Calculated properties

Ni3S4Si (C2) was studied in r²SCAN, where its states at the Fermi level equals 0.21 per eV per atom.
F8H2NaPd (P-1) was studied in HSE, where its calculated least direct gap equals 1.68 eV.
Cs5IrO6 (cesium iridium oxide) (C2/m) was studied in r²SCAN, where its Curie temperature equals 51 K, its mean field temperature equals 71 K, its Curie Weiss temperature equals 71 K and its magnon bandwidth equals 36 meV.
CrLiO14P4V (P1) was studied in HSE, where its calculated least direct gap equals 2.76 eV.
Within r2SCAN+rVV10, C2H6Br2S (P21/c) is found to have an energy above hull of 17 meV/atom, a cohesive energy of 3.43 eV/atom and a density of 2.47 g/cm³.
Within r2SCAN+rVV10, RbCdAuSe2 (rubidium cadmium gold selenide) (Cmme) is found to have an electrons per atom (filled shells, Rb 4p) of 6.0, a band centre from the valence band top (filled shells, Rb 4p) of -11.09 eV, an electrons per atom (filled shells, Cd 4d) of 10, a band centre from the valence band top (filled shells, Cd 4d) of -8.23 eV, an electrons per atom (filled shells, Au 5d) of 9.6 and a band centre from the valence band top (filled shells, Au 5d) of -3.08 eV.
Within r²SCAN, intermetallic Mn2Ni (Pnma) is found to have an electrons per atom (filled shells, Mn 3d) of 5.6, a band centre from the Fermi level (filled shells, Mn 3d) of -3.17 eV, an electrons per atom (filled shells, Ni 3d) of 8.9 and a band centre from the Fermi level (filled shells, Ni 3d) of -2.12 eV.
V3TeI4Cl3 (Cm) was studied in r2SCAN+U+rVV10 shifted to the HSE06 gap, where its calculated onset above band gap equals 0.02 eV, its onset of direct absorption at 10 per μm equals 1.34 eV, its direct absorption at 589 nm equals 19 per μm and its efficiency of an ideal solar cell 0.5 μm thick by direct absorption equals 32.4 %.
CsK2BiI6 (R3) was studied in r2SCAN+rVV10, where its nearest neighbours (Bi–I) equals 3.08 Å, its nearest neighbours (K–I) equals 3.43 Å and its nearest neighbours (Cs–I) equals 3.70 Å.
Within r²SCAN, intermetallic LaSc2Mg (P4mm) is found to have a nearest neighbours (Sc–Mg) of 3.20 Å, a nearest neighbours (Sc–Sc) of 3.22 Å and a nearest neighbours (La–La) of 3.44 Å.
Cs3BiBr6 (cesium bismuth bromide) (P42/m) was studied in r2SCAN+rVV10, where its hole mass (in the ab plane) equals 22 m_e and its hole mass (along c) equals 2.2 m_e.
Within r²SCAN, the 119Sn Mössbauer spectrum of PdGa3Sn (P21/m) is found to have an isomer shift against CaSnO3 or SnO2 (Sn) of 2.59 mm/s, a quadrupole splitting (Sn) of -0.63 mm/s, a field gradient Vzz (Sn) of 7.42 ×10²¹ V/m² and a field gradient's asymmetry (Sn) of 0.37.
Na2PtC2 (sodium platinum carbide) (P-3m1) was studied in r2SCAN shifted to the HSE06 gap with spin–orbit coupling, where its refractive index at 589 nm (across c) equals 2.38 and its refractive index at 589 nm (along c) equals 3.21.
Within r²SCAN, BaCa2Ga2Ge2 (barium calcium gallium germanide) (Immm) is found to have an electrons per atom (filled shells, Ge 4s) of 1.5, a band centre from the Fermi level (filled shells, Ge 4s) of -8.21 eV, an electrons per atom (filled shells, Ge 4p) of 3.7 and a band centre from the Fermi level (filled shells, Ge 4p) of -1.97 eV.
Within r²SCAN, Cr3Cu2GeS8 (R-3m) is found to have a plasma frequency of 1.45 eV, a rms Fermi velocity of 1.98 ×10⁵ m/s, a resistivity times mean free path of 49.0 ×10⁻¹⁶ Ω m², a lowest plasma frequency of 0.82 eV, a highest plasma frequency of 1.68 eV and a resistivity times mean free path along best axis of 36.2 ×10⁻¹⁶ Ω m².
Al2B2Co5Si (P4/mbm) was studied in r²SCAN, where its volume equals 9.8 Å³ per atom.
CuMgF4 (I4/mcm) was studied in r2SCAN+U, where its energy of formation equals -2.79 eV per atom.
PdAgZn2 (P2/m) was studied in r²SCAN, where its permittivity at 633 nm (ε1) equals -14 and its permittivity at 633 nm (ε2) equals 4.6.
Within r²SCAN, Ta2CrRh (P4/mmm) is found to have an absorption of a small sphere in water (400 to 700 nm) of 11 μm²/μm³ and an absorption of a small sphere in water (700 to 1350 nm) of 3.8 μm²/μm³.
C13H10BrN3 (P21) was studied in r2SCAN+rVV10, where its energy above hull equals 281 meV/atom, its cohesive energy equals 5.13 eV/atom and its density equals 1.77 g/cm³.
Within r²SCAN, Ba2SmReO6 (barium samarium rhenium oxide) (Fm-3m) is found to have a permittivity at 633 nm (ε1) of 2.7 and a permittivity at 633 nm (ε2) of 0.06.
intermetallic Sc4MnRu3 (I4/mmm) was studied in r²SCAN, where its mean Bader basin volume (Sc) equals 10.5 Å³, its mean Bader basin volume (Mn) equals 19.2 Å³ and its mean Bader basin volume (Ru) equals 24.6 Å³.
EuC6 (europium carbide) (P63/mmc) was studied in r²SCAN, where its mean Bader charge (Eu) equals 1.17 e and its mean Bader charge (C) equals -0.19 e.
Within r²SCAN, intermetallic Pt5Cu (Cmmm) is found to have a states at the Fermi level of 0.89 per eV per atom.
AuRhS2 (gold rhodium sulfide) (C2/c) was studied in r²SCAN, where its energy of formation equals -0.43 eV per atom.
Ti4AuInC2 (titanium gold indium carbide) (P-6m2) was studied in r²SCAN, where its energy of formation equals -0.76 eV per atom.
Within r2SCAN+rVV10, P2Se7Zr (Fddd) is found to have a nearest neighbours (P–Se) of 2.17 Å and a nearest neighbours (Zr–Se) of 2.77 Å.
CuScSnTe3 (copper scandium tin telluride) (P21/m) was studied in r2SCAN+rVV10, where its mean electron mass equals 0.34 electron masses.
intermetallic Mg2Rh9Zn (P4/mmm) was studied in r²SCAN, where its plasma frequency equals 5.04 eV, its rms Fermi velocity equals 3.46 ×10⁵ m/s, its resistivity times mean free path equals 7.75 ×10⁻¹⁶ Ω m², its lowest plasma frequency equals 4.77 eV, its highest plasma frequency equals 5.17 eV and its resistivity times mean free path along best axis equals 7.50 ×10⁻¹⁶ Ω m².
Within r²SCAN, intermetallic Y5Ni2Al (I4/mcm) is found to have a nearest neighbours (Ni–Ni) of 2.69 Å, a nearest neighbours (Y–Ni) of 2.86 Å and a nearest neighbours (Y–Al) of 3.23 Å.
Within r²SCAN, intermetallic YPtZn4 (Cmcm) is found to have a plasma frequency of 4.76 eV, a rms Fermi velocity of 5.80 ×10⁵ m/s, a resistivity times mean free path of 13.3 ×10⁻¹⁶ Ω m², a lowest plasma frequency of 3.91 eV, a highest plasma frequency of 5.92 eV and a resistivity times mean free path along best axis of 8.86 ×10⁻¹⁶ Ω m².
CrHLiO5P (P-1) was studied in r2SCAN+U, where its effective density of valence states at 300 K equals 2.6e+20 per cm³, its distance to the next valence band of its spin equals 0.11 eV and its distance to the valence top of the other spin equals 0.98 eV.